Calculated properties

## CaPbTe2 (R-3m, no. 166)
HSE results
calculated band gap: 2.04 eV

## Zr4BN3 (Cmcm), (111) surface
r2SCAN+rVV10 results
work function: 2.76 eV

## Nb5Pd2 (Fmmm, no. 69)
r2SCAN+rVV10 results
energy of formation: -0.20 eV per atom

## HoBi7Zn16V8O48 (P1, no. 1)
r²SCAN results
remark: 4f levels left out
calculated band gap: 2.92 eV

## Pd6AgHg5 (P2/m, no. 10), (001) surface
r²SCAN results
remark: on (001), next to Pd
barrier to splitting adsorbed H2S in r2SCAN: 0.41 eV
energy of H2S's fragments side by side in r2SCAN: -0.79 eV
transition-state energy for splitting H2S in r2SCAN: -0.076 eV

## HfTiC2 (R-3m)
RPA on RPBE's orbitals, for r2SCAN's lowest face results
surface energy by the RPA: 2.03 J/m²

## eta-carbide-type Ti3Zn3O, (111) surface
GGA-PBEsol results
surface energy: 1.88 J/m²

## ScSb15O24 (Pm, no. 6)
r²SCAN results
net moment: 0.00 μB per atom